r²SCAN+rVV10 with HSE06 band edges gives P42/mnm SnO2(100) on Fm-3m BaTe(100) a valence band offset (film relative to the substrate) of -2.24 eV and a conduction band offset (film relative to the substrate) of -1.44 eV.